First-principles data

Formula; Space group; Method; Result
Cs3Dy2US6; C2/m; r2SCAN+rVV10; "shortest Dy–S distance 2.77 Å; shortest U–S distance 2.83 Å; shortest Cs–S distance 3.44 Å"
V5WAl2; P-4m2, tetragonal; r2SCAN; "closest V–V contact distance 2.27 Å; shortest V–W distance 2.48 Å; shortest V–Al distance 2.66 Å"
Mg2CoIn3; P63/mmc, hexagonal; r2SCAN; "shortest Co–In distance 2.69 Å; shortest Mg–In distance 3.09 Å"
La2CoPt3Si4; P-4m2, tetragonal; r2SCAN; "shortest Co–Si distance 2.45 Å; shortest Pt–Si distance 2.45 Å; shortest La–Pt distance 3.25 Å"
Na2TeF6; P-31m, trigonal; r2SCAN; "shortest Te–F distance 2.09 Å; shortest Na–F distance 2.28 Å"
CuAl3; P42/n, tetragonal; r2SCAN; shortest Cu–Al distance 2.48 Å
LiNb3Cl8; Cmce, orthorhombic; r2SCAN; "shortest Li–Cl distance 2.33 Å; shortest Nb–Cl distance 2.45 Å"
NbPt9Sn2; P4/mmm, tetragonal; r2SCAN; "shortest Nb–Pt distance 2.77 Å; closest Pt–Pt contact distance 2.77 Å; shortest Pt–Sn distance 2.83 Å"